Simulation summary

Within RPBE, the (010) facet of MnNi3Ge2 (P2_1/m) (slab: large) is found to have a RPBE-calculated hydrogen adsorption energy ΔE_H* of -0.40 eV, a RPBE-calculated chlorine adsorption energy ΔE_Cl* of -1.31 eV and a difference in energy of adsorption (H minus Cl) at the GGA-RPBE level of 0.91 eV.
Within RPBE, BaMg2GaSi (I4mm) is found to have a RPBE-calculated hydrogen adsorption energy ΔE_H* of -0.28 eV.
Within r2SCAN+rVV10, zircon-type calcium chromate is found to have a formation enthalpy of -2.57 eV/atom. Measurements on it find a formation enthalpy of -1379 kJ/mol (298.15 K).
Within GGA-PBEsol, Zr7In3N2 (Cmmm) is found to have a bulk modulus of 135 GPa.
The (110) facet of SrO2 (strontium peroxide) (Immm) was studied in r²SCAN, where its ionisation energy equals 4.15 eV.
Within a fit to the RPA's screening (on r2SCAN's bands), Mg2CdO3 (Immm) is found to have an inverse screening length μ of 1.44 Å⁻¹.
Within r2SCAN+rVV10, YSc2SbTe3 (P2_1/m) is found to have a G-modulus of 26 GPa and an elastic modulus (E) of 66 GPa.
The (110) facet of InS (indium monosulfide) (Pnnm) was studied in r²SCAN (remark: perhaps lowered by a distortion), where its specific surface energy equals 0.48 J/m^2.
Within r2SCAN+U, Gd7InV8F48 (Fm-3m) (remark: the magnetic order is undecided) is found to have a site magnetic moment (max.) of 6.85 Bohr magnetons, a saturation magnetisation μ_0M_s of 0.34 T and an energy of the lowest non-ferromagnetic order relative to the ferromagnetic state of -2 meV per magnetic atom.
LaAg2Cd (Fm-3m) was studied in r²SCAN, where its atomic volume equals 23.4 A^3/atom.
Within r2SCAN+rVV10, GaSnS3 (P-31m) is found to have a volumetric mass density of 4.20 g/cm^3, a ΔE vs. competing phases of 278 meV per atom and a cohesive energy (E_coh) of 3.55 eV/atom.
orthorhombic silicon diarsenide was studied in G0W0 with the Wannier-Mott model (from r2SCAN) (remark: estimated for the indirect exciton, with the direct one at 1.79 eV, and with the binding by the Wannier-Mott model), where its calculated optical bandgap at the G0W0/BSE level equals 1.67 eV.